Simulation summary

- MgSn2Te3 (P-3m1): TM calculated E_g 0.00 eV
- VB2 (R-3m), +1.6% uniaxial strain along [0001]: PBEsol+DMFT highest long-lived on-site d-electron moment in the paramagnetic (PM) phase 0.070 μB, max. instantaneous d moment 1.770 μB, quasiparticle mass renormalisation 1.182
- LaYPt2 (Amm2): r2SCAN+SOC N(E) within ~0.2 eV of E_F 0.645 states/eV per atom, average v_F 4.593 10⁵ m/s
- Li2SrSnTe2Se2 (Fmm2): LDA calculated E_g 0.86 eV